Task: estimate the r2SCAN result for the (101̄0) facet of Ba₂NiF₆ (space group P3̄m1, No. 164) (slab thickness = 9.9 Å).
Answer: surface energy γ 0.7 J m⁻²

Task: estimate the HSE06 result for Ga₇P₂As₄Sb (space group R3m, No. 160).
Answer: calculated largest energy gap near the Fermi level 0.584 eV and calculated E_LUMO − E_HOMO 0.584 eV

Task: estimate the r2SCAN+D3(BJ)-ATM+SOC result for ordered HfTa₀.₅Nb₀.₅C₂ (space group R3̄m, No. 166) (remark: doubtful: the average over energy may be far from the value at the Fermi level itself, and can even change the other way).
Answer: mean density of states in a window of roughly ±0.4 eV centred on EF 0.273 states/eV per atom

Q: What does HSE06 give for the (110) facet of Ti₆C₅ (space group C2/m, No. 12) (slab thickness = 13.1 Å)?
A: The electron work function is 2.6 eV.

Q: What does PBEsol give for the neutral indium vacancy (VIn) (4-fold site) in Ba₂AgIn₃Sn₄ (space group P4̄m2, No. 115) (30-atom simulation cell)?
A: The mean density of states in a window of roughly ±0.4 eV centred on EF is 0.391 states/eV per atom.

Q: What does PBEsol give for a thin film exposing the (110) face of ordered Cd₀.₅Zn₀.₅S (~10 Å thick ({21-30} of the parent hexagonal lattice), outermost S replaced by Te)?
A: The VBM depth below vacuum is 5.5 eV.

Q: What does PBEsol give for the (101̄0) facet of Y₃PtAu₂In₃ (space group P6̄2m, No. 189) (slab thickness = 19.9 Å)?
A: The surface energy γ is 1.5 J m⁻².

Task: estimate the r2SCAN+SOC result for gallium incorporated on the zinc sublattice (GaZn) in AgCuZnGeTe₄ (space group I4̄, No. 82) (1 out of 5).
Answer: mean density of states in a window of roughly ±0.4 eV centred on EF 0.182 states/eV per atom

Q: What does HSE06 give for the (110) facet of ordered Ta₀.₅Nb₀.₅W (space group P4/mmm, No. 123) (slab thickness = 4.5 Å)?
A: The calculated band gap Eg is 0.0 eV.

Q: What does LDA give for the (001) facet of Au₂Ag₃ (space group Immm, No. 71) (slab thickness = 21.5 Å)?
A: The electron work function is 4.5 eV.

Q: What does PBEsol+SOC give for the (100) facet of SrMnSi (space group P4/nmm, No. 129) (slab thickness = 3.9 Å)?
A: The electron work function is 3.5 eV.

Q: What does LDA give for the (110) surface of NbCr (space group Pm-3m) (4.3 Å film) (remark: doubtful: it includes the strain energy of another functional's geometry)?
A: The surface energy γ is 3.0 J m⁻².

Q: What does PBEsol give for a thin film exposing the (001) face of NbNi₂ (thickness ≈ 11 Å, indices referred to the ordered cell, Ti substituted for the outermost Nb)?
A: The electron work function is 4.5 eV.

Task: estimate the revM06 result for ordered Cd₀.₈₇₅Zn₀.₁₂₅S (space group Imm2, No. 44).
Answer: calculated largest energy gap near the Fermi level 2.834 eV and calculated E_LUMO − E_HOMO 2.834 eV

Q: What does DD-PBE0 give for KSc2F7 (space group Cmmm)?
A: The calculated largest energy gap near the Fermi level is 11.32 eV and the calculated E_LUMO − E_HOMO is 11.32 eV.

Task: estimate the HSE06 result for HfPtZn (space group P-62m).
Answer: mean density of states in a window of roughly ±0.4 eV centred on EF 0.486 states/eV per atom, polycrystalline shear modulus in the Voigt-Reuss-Hill approximation 59.09 GPa, E_VRH 158.2 GPa, stiffness matrix element C11 247.2 GPa, stiffness matrix element C12 136.9 GPa and stiffness matrix element C13 132.2 GPa

Q: What does HSEsol give for the (110) facet of K₃In₂Br₅ (space group I4/mmm, No. 139) (slab thickness = 9.8 Å) (remark: doubtful: it includes the strain energy of another functional's geometry)?
A: The surface energy γ is 0.1 J m⁻².

Task: estimate the LDA result for Bi substituting for Se (site 4 of 5) in In2Se5 (space group P1) (1 in 20).
Answer: calculated largest energy gap near the Fermi level 0.620 eV and calculated E_LUMO − E_HOMO 0.000 eV

Task: estimate the HISS result for the (110) facet of ordered NaCl₀.₈Br₀.₂ (space group C2/m, No. 12) (slab thickness = 11.4 Å).
Answer: EA 1.6 eV

Q: What does HISS give for Cs₂V₅O₁₃ (space group I4mm, No. 107) (remark: doubtful)?
A: The calculated largest energy gap near the Fermi level is 3.307 eV.

Task: estimate the r2SCAN+D4 result for gallium incorporated on the copper sublattice (GaCu) (site 1 of 2) in Cu₃AsS₄ (space group I4̄2m, No. 121) (1 out of 12).
Answer: substitution energy -0.1 eV

Q: What does HSE06 give for the (110) facet of Mg₂La₃In (space group P4/mmm, No. 123) (slab thickness = 5.5 Å) (remark: doubtful: it includes the strain energy of another functional's geometry)?
A: The surface energy γ is 0.8 J m⁻².

Q: What does PBEsol give for nickel incorporated on the manganese sublattice (NiMn) in Li₂MnBr₅ (space group Cm, No. 8) (1 out of 4)?
A: The substitution energy is 1.5 eV.

Task: estimate the rev-vdW-DF2 result for Ta₃W (space group P4/mmm, No. 123).
Answer: mean density of states in a window of roughly ±0.4 eV centred on EF 1.091 states/eV per atom

Task: estimate the HSE12s result for the (110) facet of ZrPd₄Zn₅ (space group P4/mmm, No. 123) (slab thickness = 8.7 Å).
Answer: mean density of states in a window of roughly ±0.2 eV centred on EF 0.435 states/eV per atom

Q: What does LDA give for the neutral iridium vacancy (Vac_Ir) (next to 12 Ir) in VIr₇ (space group Fm3̄m, No. 225) (iridium-rich, 32 atoms/cell) (remark: doubtful: it includes the strain energy of another functional's geometry)?
A: The ΔEf is 3.0 eV.

Task: estimate the PBEsol result for nitrogen incorporated on the oxygen sublattice (NO) (next to 1 Ge and 2 Zr) in Zr₂TiGeO₈ (space group Cmmm, No. 65) (1 out of 32).
Answer: substitution energy 5.0 eV

Q: What does PBEsol give for a thin film exposing the (100) face of Fe₇Ni₃ (film thickness ~13 Å, {110}-oriented with respect to the parent cubic axes, Co in place of the outermost Fe)?
A: The mean nearest-neighbor separation is 2.413 Å, the thickness d from the bottommost to the topmost atom is 11.18 Å and the first-neighbor distance from a substitutional site to the film's host atoms is 2.368 Å.

Task: estimate the AM05 result for MgZr₆Sn (space group P6̄m2, No. 187).
Answer: mean density of states in a window of roughly ±0.4 eV centred on EF 0.944 states/eV per atom

Task: estimate the r2SCAN+rVV10 result for the neutral cobalt vacancy (VCo) (next to 8 Fe) in FeCo₂ (space group P4/mmm, No. 123) (24-atom simulation cell).
Answer: mean density of states in a window of roughly ±0.4 eV centred on EF 0.668 states/eV per atom, spin polarization ratio near the Fermi energy -59.99 %, total magnetic moment per cell 51.33 μB and largest local spin magnetic moment μ_spin 3.068 μB

Task: estimate the PBEsol result for Ag₂HgSiS₄ (space group I4̄2m, No. 121).
Answer: hole effective mass (harmonic mean over directions) 0.849 m0, polycrystalline shear modulus in the Voigt-Reuss-Hill approximation 17.82 GPa, E_VRH 49.18 GPa, stiffness matrix element C11 83.20 GPa, stiffness matrix element C12 60.68 GPa and stiffness matrix element C13 60.55 GPa

Task: estimate the HSE06+D3(BJ) result for a sheet of In3Ga5Se4S4 (space group Pm) (2 layers).
Answer: calculated band gap Eg 2.2 eV